compound	symmetry	system	functional	result
Mg-Ru-In compound Mg$_{2}$Ru$_{3}$In	Cmmm, orthorhombic	-	LDA	DOS within ~0.2 eV of E$_{F}$ 1.363 states/eV per atom
Y3InN	Pm-3m	-	r²SCAN	formation enthalpy -1.22 eV/atom
As$_{2}$Bi$_{4}$OSe$_{3}$	Cm, monoclinic	-	GGA-PBEsol	G$_{Hill}$ 16.52 GPa; Young's modulus E in the Hill approximation 42.96 GPa; Poisson's ratio from the Hill-averaged bulk and shear moduli 0.300; longitudinal wave velocity of the polycrystalline aggregate 2.694 km s⁻¹; speed of sound (shear waves, polycrystal) 1.438 km s⁻¹
thallium lead sulfide (Tl$_{2}$Pb$_{2}$S$_{3}$)	C2/m, monoclinic	(001) plane strained biaxially by -1%	HSE06	calculated minimum direct band gap 1.352 eV
YPd6Zn	P4/mmm	-	optB88-vdW	DOS within ~0.2 eV of E$_{F}$ 0.948 states/eV per atom
YAg2Ga2	I4/mmm	-	GGA-PBEsol	lowest Γ-point phonon frequency excluding acoustic modes (imaginary reported as negative) 70.88 cm^-1
BiGa$_{4}$NP$_{2}$	Pmm2, orthorhombic	-	PET-OMAD-S (machine-learned potential)	lowest Γ-point phonon frequency excluding acoustic modes (imaginary reported as negative) 39.17 cm^-1
calcium palladium nitride (CaPdN)	P4$_{2}$/mmc, tetragonal	-	HSE06	cell volume per atom 16.7 Å³/atom